Simulation summary

With r²SCAN, we obtain for a (111)-oriented surface of face-centered cubic Ag (top layer Ag, then Ag) a Δz of surface Ag (positive away from the slab center) of -0.01 Å.

With r2SCAN+rVV10, we obtain for the (100) surface of bismuthinite (Bi2S3) (Pnma) (ending in S over Bi) a Δz of surface S (positive away from the slab center) of 0.10 Å.

With r²SCAN, we obtain for a (010)-oriented surface of NbSn2 (Fddd) (top layer Sn, then Nb2Sn2) a Δz of surface Sn (positive away from the slab center) of -0.26 Å.

With r2SCAN+rVV10, we obtain for a (010)-oriented surface of Pr6RuBr10 (P-1) (top layer Br, then Br and Pr) a Δz of surface Br (positive away from the slab center) of -0.04 Å.

Calculations on a (101)-oriented surface of LaRh2P2 (P4/nmm) (top layer P, then Rh) with r²SCAN yield a Δz of surface P (positive away from the slab center) of -0.34 Å.

With r²SCAN, we obtain for the (100) surface of CaAuGa (Pnma) (ending in Ca over Ga) a Δz of surface Ca (positive away from the slab center) of -0.23 Å.

With r²SCAN, we obtain for a (101)-oriented surface of Sm(SeO3)Cl (Pnma) (top layer O, then Se) a Δz of surface O (positive away from the slab center) of -0.14 Å.

With r2SCAN+rVV10, we obtain for a (001)-oriented surface of CrSnSe3 (P2_1/m) (top layer Se, then Se and Sn) a Δz of surface Se (positive away from the slab center) of 0.01 Å.